compound  case  method  remark  activation energy from the adsorbed reactant [eV]
reaction cyclo[C(CH2CH3)CH(O)CHCHCHCH]* → PhEt* + O* on Ru(10-11)  PhEt: ethylbenzene  rev-vdW-DF2  this method missed its lab check  0.45
the reaction Ti(NH3)CpCl2* → Ti(HCl)(NH2)CpCl* on N/Ti-terminated TiN(100)  -  optB88-vdW//rev-vdW-DF2  the same calculation in rev-vdW-DF2 missed its lab check; only an estimate, as no saddle converged  2.72
dissociation of adsorbed MoO2 into adsorbed MoO and O on Mo/Si-terminated tetragonal MoSi2(110)  -  RPBE//rev-vdW-DF2  -  1.43
splitting of chemisorbed or physisorbed CH3N(CH2)CH3 into N(CH3)2* + CH2* on aluminum-terminated θ-CuAl2(001)  -  r2SCAN+rVV10//rev-vdW-DF2  the same calculation in rev-vdW-DF2 missed its lab check  0.97